Computed values

We ran HSE06 on a Na substitutional on Li (NaLi) (6-fold site) in Li₂MgCoF₆ (space group R3) (on 1 of 8 sublattice sites) (remark: doubtful: it includes the strain energy of another functional's geometry) and found that its substitution energy is 0.61 eV.
We ran PBEsol on a (100)-oriented surface of OsSbTe (space group P2₁/c) (12.1-Å-thick slab) and found that its surface energy is 1.17 J/m2.
When Co₄Ni₅ (space group I4/mmm) is calculated with r2SCAN+SOC, the density of states within about 0.2 eV of the Fermi level is 0.905 states/eV per atom, the largest spin moment on one atom is 1.927 μB and the largest orbital moment on one atom, in size is 0.074 μB.
When a (100)-oriented surface of ordered In₀.₈Al₀.₂P₀.₆Sb₀.₄ (space group I4̄m2) (4.3-Å-thick slab) is calculated with PBEsol, the calculated band gap is 0.85 eV.